Simulation summary

When Hf5Sn3B4N4 (space group Cm, monoclinic) is calculated with MS0 (remark: doubtful: it includes the strain energy of another functional's geometry), the energy of mixing from Hf2BN and Sn2BN in the Cmcm structure is -54.78 meV/atom.
We ran PBEsol on Hf3Sn5B4N4 (space group Cm, monoclinic) (remark: doubtful: the cell and its end members may not have kept one structure) and found that its energy of mixing from Hf2BN and Sn2BN in the Cmcm structure is 68.49 meV/atom.